Computed values

Compound & Symmetry & Functional & Result \\
\hline
PdSn5As4 & I4/mmm & r²SCAN & Pd–Sn nearest-neighbor distance 2.73 Å; Sn–As nearest-neighbor distance 2.79 Å \\
Cs3RbMg2Pb2 & Pm & r²SCAN & average electron effective mass 0.16 m₀ \\
TcBe22 & Fd-3m & r²SCAN & R(450 nm) 49 %; R(550 nm) 57 %; R(633 nm) 53 %; R(650 nm) 55 % \\
Li3CuS2 & Ibam & r²SCAN & c-axis hole effective mass 0.55 m₀; hole mass along the b-axis 1.8 m₀; hole effective mass along the a axis 1.9 m₀ \\
Pd2Au5In & Pbam & r²SCAN & intraband plasma frequency 4.91 eV; rms electron group velocity at EF 7.91 ×10⁵ m/s; ρλ 18.1 ×10⁻¹⁶ Ω m²; min. plasma freq. 4.62 eV; maximum plasma energy ħω_p 5.24 eV; figure of merit ρλ along the optimal transport axis 15.8 ×10⁻¹⁶ Ω m² \\
Hf3CoAl3Si2 & P-62m & r²SCAN & magnetic moment at the Hf site 0.06 Bohr magnetons; magnetic moment at the Co site 0.86 Bohr magnetons \\
CdSb & Pbca & r2SCAN+rVV10 & principal component of the electric field gradient at the cadmium site 10.7 ×10²¹ V/m²; Cd-site field-gradient asymmetry parameter 0.77; principal component of the electric field gradient at the antimony site 20.5 ×10²¹ V/m²; Sb-site field-gradient asymmetry parameter 0.28; Sb quadrupolar coupling constant CQ (absolute value) 269 MHz; highest zero-field quadrupole resonance frequency of the Sb nuclei 79.4 MHz \\
MgNi4CoO8 & P-1 & r2SCAN+U & volume 10.0 Å^3/atom \\